SevenNet-0 (machine-learned potential) predicts that S<sub>3</sub>W (space group Pm-3m) ((001) in-plane biaxial strain of +4.5%, no out-of-plane cell relaxation) has an energy relative to the unstrained cell of 71.30 meV/atom and a mean in-plane stress, positive in tension of 7.943 GPa.
DFT (LDA) gives Cd<sub>5</sub>S<sub>2</sub>Se<sub>2</sub>Te (space group I-4m2) ((100) in-plane biaxial strain of +1.5%) an energy relative to the unstrained cell of 3.285 meV/atom and a mean in-plane stress, positive in tension of 1.291 GPa.
PBE+D3(BJ) gives N<sub>2</sub>SnZn (space group R3m) ((11-20) in-plane biaxial strain of +2.25%, no out-of-plane cell relaxation) an energy relative to the unstrained cell of 12.38 meV/atom and a mean in-plane stress, positive in tension of 6.006 GPa.
DFT (LDA) predicts that Pb4Sn3Se7 (space group R-3m) (-2% biaxial strain in the (0001) plane) has an energy relative to the unstrained cell of 5.338 meV/atom and a mean in-plane stress, positive in tension of -1.514 GPa.
optB88-vdW gives In<sub>2</sub>N<sub>4</sub>ScY (space group Cm) (shear strain of +1.5% between the [001] and [010] directions) an energy relative to the unstrained cell of 0.914 meV/atom and a shear stress of 1.480 GPa.
MACE-MPA-0 (machine-learned potential) gives SSe<sub>2</sub>Zn<sub>3</sub> (space group I-4m2) ([001] axis strained by -3%, remaining dimensions unchanged) an energy relative to the unstrained cell of 5.288 meV/atom and a uniaxial stress, positive in tension of -2.537 GPa.
MACE-MPA-0 (machine-learned potential) gives a sheet of BiInSe3 (+0.75% biaxial strain in its plane) an energy relative to the unstrained cell of 0.874 meV/atom and a mean in-plane stress, positive in tension of 0.640 N/m.
DFT (LDA) gives CdZrCSe (space group P3m1) (+1% uniaxial strain along [0001]) an energy relative to the unstrained cell of 0.533 meV/atom and a uniaxial stress, positive in tension of 0.794 GPa.